Simulation summary

Calculations on Zr on Al's site in α-Al2O3 (space group R-3c) (charge 0, spin 1/2, about C1 symmetry, nucleus: Al with 6 O at 1.84 to 1.97 Å, 3.57 Å from the atom with the most spin) with DFT-HSE06 (remark: the sign means little, as η is near 1) yield an e²qQ/h of ²⁷Al of 2.55 MHz and an asymmetry of the EFG tensor of 0.94.